| Crystal | Symmetry | Method | Remark | ΔH$_{f}$ [eV per atom] |
|---|---|---|---|---|
| CoSnO3 | R-3 | r2SCAN+rVV10 | doubtful: it includes the strain energy of another functional's geometry | -1.57 |